First-principles data

| Formula | Case | Method | Remark | Electron affinity (EA) [eV] |
|---|---|---|---|---|
| In8Te2Se3S3 | neutral Se-on-In antisite defect (site 7 of 8) in a sheet, 32-atom host supercell | vdW-DF2 | doubtful: the cell, or its vacuum, may be too small for this result | 4.81 |